Simulation summary

| Formula | Space group | Case | Method | Remark | Magnetic moment [Bohr magnetons per atom] |
|---|---|---|---|---|---|
| Ni5Ge (nickel germanide) | Cmmm | (1 0 0) surface plane, 7.1 Å film | r²SCAN | - | 0.35 |
| RbKMn2Cl6 (rubidium potassium manganese chloride) | Cmmm | - | WC | - | 1.00 |
| Ti2Mn2NiRuAl2 | P-4m2 | - | GGA-PBEsol | - | 0.31 |
| GdCuO3 (gadolinium copper oxide) | Pnma | (1 0 0) surface plane, 9.4 Å film | HISS | - | 1.40 |
| Mn2Rh3Sb (manganese rhodium antimonide) | P-3m1 | - | HSEsol | - | 1.68 |
| Sr-Ni compound SrNi3 | R-3m | - | GGA-PBEsol | - | 0.19 |
| Fe-Co-Ni compound Fe3Co2Ni | P3m1 | (11-20) surface plane, 6.1 Å film | HSE | not the ground state | 2.31 |
| Mn2Pd6Ag | C2/m | (001) surface, 7.8 Å film | WC | not the ground state | 1.06 |
| VSiSb(1 0 0) surface | P4/nmm | 7.0 Å film | r²SCAN | - | 0.33 |
| CrAl4 | I4/m | (110) surface, 9.1 Å film | GGA-PBEsol | - | 0.16 |
| Mn-Pt compound Mn3Pt | Pm-3m | - | GGA-PBEsol | - | 0.40 |
| Fe-Ir-Zn compound Fe2Ir3Zn | P4/mmm | (1 0 1) surface plane, 7.8 Å film | GGA-PBEsol | - | 0.85 |